Computed values

- Cd2GeAs4 [#62]: BEEF-vdW (remark: doubtful: it includes the strain energy of another functional's geometry) ΔE_f -0.06 eV atom⁻¹
- YSeF [P63/mmc]: DFT-PBEsol ΔE_f -2.86 eV atom⁻¹
- Ca2Ni2Ge [C2/c]: SevenNet-l3i5 (machine-learned potential) ΔE_f -0.44 eV atom⁻¹
- Ti9InGa2N3 [#164]: vdW-DF-cx (remark: doubtful: it includes the strain energy of another functional's geometry) ΔE_f -1.13 eV atom⁻¹